Simulation summary

## (10-10) AuIn surface (P6<sub>3</sub>/mmc), 3.7-Å-thick slab
r²SCAN results
surface energy: 0.6 J/m²

## MnB4 (Pnnm), (010) surface, 8.0 Å film
LDA results
work function: 6.1 eV

## (10-10) Ti<sub>3</sub>Pd<sub>4</sub>In<sub>2</sub> surface (P-3m1), 7.7-Å-thick slab
HSE results
remark: doubtful: it includes the strain energy of another functional's geometry
surface energy: 1.5 J/m²

## LiHf<sub>2</sub>N<sub>3</sub> (C2/m)
r²SCAN results
remark: doubtful
mean electron mass: 0.64 electron masses

## (100) Pd<sub>3</sub>Au<sub>3</sub>Cu<sub>2</sub> surface (Immm), 9.8-Å-thick slab
HSE results
work function: 5.0 eV

## W<sub>2</sub>TiMoS<sub>8</sub> (Pmm2), neutral sulfur vacancy (next to 2 Ti and 1 W), supercell of 24 atoms
GFN1-xTB (tight binding) results
remark: doubtful: it relaxed to a cell whose proportions differ from the given one's by over 8%
density of states within about 0.4 eV of the Fermi level: 0.406 states/eV per atom

## (100) Tb<sub>2</sub>Pd<sub>2</sub>In surface (P4/mbm), 3.8-Å-thick slab
PBEsol+SOC results
net moment: 2.3 μB per atom

## (110) Zr<sub>2</sub>Ni<sub>2</sub>GaSb surface (I-42d), 4.2-Å-thick slab
HSE results
computed smallest direct gap: 0.345 eV

## Mg<sub>2</sub>VI<sub>6</sub> (C2/m)
LDA results
mean electron mass: 1.38 electron masses

## ZrTiSe2Te2 (P3m1), S substituting for Te (next to 3 Ti), 1 in 8
LDA results
density of states within about 0.4 eV of the Fermi level: 0.454 states/eV per atom

## Nb<sub>2</sub>W<sub>3</sub>Mo<sub>2</sub> (R-3m), neutral niobium vacancy, 28-atom simulation cell, with respect to the elemental phases
LDA results
remark: doubtful: it includes the strain energy of another functional's geometry
defect formation energy: 4.5 eV

## Ag<sub>3</sub>SiTe<sub>4</sub> (Pmn2<sub>1</sub>)
GGA-PBEsol results
elastic Debye temperature: 144.8 K

## Mg2ZnHg7S6Se4 (C2)
r²SCAN results
energy of formation: -0.5 eV per atom

## Ca<sub>2</sub>Rh<sub>3</sub>AlSi<sub>4</sub> (P-4m2), neutral rhodium-on-calcium antisite, supercell of 30 atoms
GGA-PBEsol results
density of states within about 0.4 eV of the Fermi level: 0.464 states/eV per atom

## Ni<sub>8</sub>AgCu<sub>3</sub>Sn<sub>4</sub> (P4/mmm), gallium dopant on a tin site (next to 4 Ag, 2 Cu and 8 Ni), substitution level 1/8
HISS results
density of states within about 0.4 eV of the Fermi level: 0.335 states/eV per atom

## Ni<sub>8</sub>Cu<sub>3</sub> (C2/m)
EAM (force field) results
lowest optical phonon at the zone centre (negative if imaginary): 93.94 cm⁻¹

## AuCu (Pmma), Pd substituting for Au, 1 in 16
GGA-PBEsol results
substitution energy: -0.3 eV

## V<sub>4</sub>CrFe<sub>3</sub> (P4/mmm), neutral iron vacancy (8-fold site), supercell of 32 atoms
r²SCAN results
remark: doubtful
density of states within about 0.4 eV of the Fermi level: 0.787 states/eV per atom
spin polarisation near the Fermi level: 9.67 %
net spin moment of the cell: 4.421 μB
largest spin moment on one atom: 1.886 μB

## CaB2C2 (I4/mcm), In substituting for Ca, 1 in 8
GGA-PBEsol results
substitution energy: 4.4 eV

## (010) double perovskite Ca<sub>2</sub>CoTeO<sub>6</sub> surface, 8.4-Å-thick slab
r2SCAN+rVV10 results
largest spin moment on one atom: 2.748 μB

## (10-10) CdZn<sub>2</sub>S<sub>2</sub>Se surface (P6<sub>3</sub>mc), 6.8-Å-thick slab
GGA-PBEsol results
ionization potential: 5.8 eV

## Sc2Ga2AlN5 (C2/m), neutral O interstitial, 30-atom cell
HISS+SOC results
computed widest gap near the Fermi level: 3.382 eV
computed gap between filled and empty levels: 3.382 eV

## Hf<sub>2</sub>Pt<sub>2</sub>Se<sub>5</sub>Te<sub>3</sub> (Pm), neutral platinum vacancy (next to 3 Se and 3 Te), 24-atom simulation cell, with respect to the elemental phases
r2SCAN+D3(BJ) results
defect formation energy: 2.4 eV

## Co<sub>21</sub>B<sub>6</sub>Sn<sub>2</sub> (Fm-3m), platinum dopant on a cobalt site (12-fold site), substitution level 1/21
BEEF-vdW results
remark: doubtful: it includes the strain energy of another functional's geometry
substitution energy: 0.2 eV